r²SCAN+rVV10 run on Nb(110) on Ti-ended Ti2AlN(0001) (211 MAX structure) finished: equilibrium interface separation d_eq = 2.44 Å
r²SCAN+rVV10 run on Pt(111)/YPO4(100) finished: equilibrium interface separation d_eq = 2.06 Å
r²SCAN+rVV10 run on Fe(110)/CaWO4(001) finished: equilibrium interface separation d_eq = 1.63 Å
r²SCAN+rVV10 run on Ta(110)/HfC(110) finished: equilibrium interface separation d_eq = 1.25 Å
r²SCAN+rVV10 run on Ag(111)/AlF3(10−10) finished: equilibrium interface separation d_eq = 2.56 Å
r²SCAN+rVV10 run on NiAl(110)/Sr-terminated SrZrO3(101) finished: equilibrium interface separation d_eq = 2.39 Å
r²SCAN+rVV10 run on Al(001) on YF3(001) (β-YF3 structure) finished: equilibrium interface separation d_eq = 2.07 Å
r²SCAN+rVV10 run on TiAl(101)/PdCoO2(01−11) finished: equilibrium interface separation d_eq = 0.59 Å